Computed values

compound	symmetry	theory	remark	energy per atom referenced to the R3̄ structure [meV atom⁻¹]
VOF	P2₁/c	DFT (PBEsol)	doubtful: it includes the strain energy of another functional's geometry	-34.62
YScO₃	R3̄c	DFT (PBEsol)	-	51.07
LiNbO3	C2/m	DFT (PBE)	doubtful: it includes the strain energy of another functional's geometry	27.01
S	Pnnm	PBEsol+D3(BJ)	doubtful: it includes the strain energy of another functional's geometry	-9.75